Calculated properties

formula	space group	system	method	result
TaN	P-62m	at 4 GPa	r2SCAN+SOC	density of states within about 0.2 eV of the Fermi level 0.086 states/eV per atom
Sc₄SnB₂Se	No. 187	-	LDA	density of states within about 0.2 eV of the Fermi level 0.624 states/eV per atom
B33 HfNi	Cmcm	-	r²SCAN	density of states within about 0.2 eV of the Fermi level 0.573 states/eV per atom; mean Fermi velocity 3.558 10⁵ m/s
LiS₈	No. 2	at p = 6 GPa	HSE06+D3(BJ)	density of states within about 0.2 eV of the Fermi level 0.173 states/eV per atom
TiRh₃	No. 221	uniaxially strained by +3% along [111]	BLYP	density of states within about 0.2 eV of the Fermi level 1.052 states/eV per atom; mean Fermi velocity 3.685 10⁵ m/s; energy relative to the unstrained cell 13.14 meV/atom; uniaxial stress, positive in tension 9.152 GPa
LaScRhSi₂	No. 119	-	r2SCAN-L	density of states within about 0.2 eV of the Fermi level 0.509 states/eV per atom
La2TeS	P63/mmc	-	BEEF-vdW	density of states within about 0.2 eV of the Fermi level 0.429 states/eV per atom
LaCo₂Sn₂B	No. 123	-	HSE	density of states within about 0.2 eV of the Fermi level 0.297 states/eV per atom; spin polarisation near the Fermi level 50.10 %; largest spin moment on one atom 1.295 μB
CaScGa	P63/mmc	-	HSE	density of states within about 0.2 eV of the Fermi level 0.118 states/eV per atom
BaGa2H2	P-3m1	-	PBEsol+D3(BJ)	density of states within about 0.2 eV of the Fermi level 0.049 states/eV per atom
ZrTaP	No. 189	-	HSE	density of states within about 0.2 eV of the Fermi level 0.659 states/eV per atom
Sc₃Ni₂Zn	No. 123	+2.4% biaxial strain parallel to (100)	r²SCAN	density of states within about 0.2 eV of the Fermi level 0.665 states/eV per atom; energy relative to the unstrained cell 9.473 meV/atom; mean in-plane stress, positive in tension 3.741 GPa
TiNiCuZn	No. 216	-	r2SCAN-L	density of states within about 0.2 eV of the Fermi level 0.817 states/eV per atom; mean Fermi velocity 2.954 10⁵ m/s
SrGa₂	No. 191	-	OFR2	density of states within about 0.2 eV of the Fermi level 0.426 states/eV per atom; mean Fermi velocity 5.396 10⁵ m/s
Hf₂MoPt	No. 225	-	sX-LDA	density of states within about 0.2 eV of the Fermi level 0.316 states/eV per atom; mean Fermi velocity 5.452 10⁵ m/s
Ta₂MoCO₂	No. 6	-	vdW-DF3-opt1	density of states within about 0.2 eV of the Fermi level 0.513 states/eV per atom
Ta₂Li	No. 11	at p = 15 GPa	GGA-PBEsol	density of states within about 0.2 eV of the Fermi level 0.815 states/eV per atom
Zr₆BSi₂	No. 189	at the lattice parameters of Ti₆BSi₂	GGA-PBEsol	density of states within about 0.2 eV of the Fermi level 0.825 states/eV per atom
Zr₂TiAu	No. 123	+0.8% biaxial strain parallel to (100)	GGA-PBEsol	density of states within about 0.2 eV of the Fermi level 0.879 states/eV per atom; energy relative to the unstrained cell 1.363 meV/atom; mean in-plane stress, positive in tension 1.442 GPa
1T-ZrTe₂	No. 164	-	r²SCAN	density of states within about 0.2 eV of the Fermi level 0.218 states/eV per atom; mean Fermi velocity 3.939 10⁵ m/s
V₆PdSi	No. 200	-	MS-B86bl	density of states within about 0.2 eV of the Fermi level 1.610 states/eV per atom
ordered Mg₀.₅Zn₁.₅Ag	No. 191	at the lattice parameters of MgPd₂Zn₃	OFR2	density of states within about 0.2 eV of the Fermi level 0.272 states/eV per atom
Mg₄IrPtSi₂	No. 187	at the lattice parameters of Mg₄IrPtAl₂	HSE	density of states within about 0.2 eV of the Fermi level 0.123 states/eV per atom
La3Hg2	I4/mmm	-	AM05	density of states within about 0.2 eV of the Fermi level 1.219 states/eV per atom
BaAgGa₃	No. 107	-	WC	density of states within about 0.2 eV of the Fermi level 0.430 states/eV per atom
TiZnBi	No. 139	[110]–[001] shear strain: +1.8%	LDA	density of states within about 0.2 eV of the Fermi level 0.688 states/eV per atom
Pd₄AuSn	No. 12	uniaxially strained by +0.75% along [001]	r²SCAN	density of states within about 0.2 eV of the Fermi level 0.374 states/eV per atom; energy relative to the unstrained cell 0.228 meV/atom; uniaxial stress, positive in tension 0.627 GPa
LiRh₂In	No. 225	-	HISS	density of states within about 0.2 eV of the Fermi level 0.411 states/eV per atom; mean Fermi velocity 8.779 10⁵ m/s
ordered In₀.₅Ga₀.₅As₀.₇₅Sb₀.₂₅	No. 160	-	GGA-PBEsol	density of states within about 0.2 eV of the Fermi level 0.037 states/eV per atom; shear modulus (Hill average) 29.56 GPa; Young's modulus (Hill average) 75.58 GPa; elastic constant C11 100.2 GPa; elastic constant C12 37.81 GPa; elastic constant C13 31.07 GPa
Sc₂Rh₂Zn	No. 71	-	optB88-vdW	density of states within about 0.2 eV of the Fermi level 0.561 states/eV per atom
CaRuSn	No. 129	-	r²SCAN	density of states within about 0.2 eV of the Fermi level 0.360 states/eV per atom; Drude plasma energy (mean over directions) 2.067 eV; Drude plasma energy (in the basal plane) 2.378 eV; Drude plasma energy (along c) 1.228 eV; resistivity times mean free path, ρλ (mean over directions) 43.82 10⁻¹⁶ Ω m²; resistivity times mean free path, ρλ (in the basal plane) 34.14 10⁻¹⁶ Ω m²
Sr₂Y	No. 166	at the lattice parameters of Sr₂Ca	HISS	density of states within about 0.2 eV of the Fermi level 1.767 states/eV per atom; mean Fermi velocity 2.426 10⁵ m/s